Calculated properties

Ba₂AmTaO₆ (space group C2/m)
functional: DFT-r2SCAN
conduction-band effective mass along c: 2.7 m_e
effective electron mass in the b direction: 3.2 m_e
conduction-band effective mass along the bc-plane normal: 13 m_e

ScSeI (space group Pmmn)
functional: r²SCAN+rVV10
electron m* (∥ a): 1.2 m_e
effective electron mass in the b direction: 1.3 m_e
conduction-band effective mass along c: 4.0 m_e